Simulation summary

compound & method & Ni height above the topmost atoms of the clean surface [Å] & off-center displacement of Ni [Å] & nearest-neighbor Ni–Si distance [Å] & Ni Bader charge [e] & Δr$_{max}$ (host atoms) [Å] \\
\hline
substitutional Ni at the Ta site 3.3 Å below the Si-terminated TaSi$_2$(10$\bar{1}$2) surface & rev-vdW-DF2 & -3.58 & 0.32 & 2.42 & -0.24 & 0.44 \\